At the r2SCAN+rVV10 level, a free-standing (101) film of 6 cation layers cut from tetragonal (P42/nmc) HfO2 (indexed on a 3.6 × 3.6 × 5.2 Å cell, bare, doped with 1 Nb for Hf and 1 N for O per 45 Å² cell, dopants in the outermost cation layer) (remark: this method missed its lab check; the doped film is only metastable; the doped film is only metastable with the dopants in the middle) shows a segregation energy from the film's middle (negative if favorable) of -0.292 eV per Nb.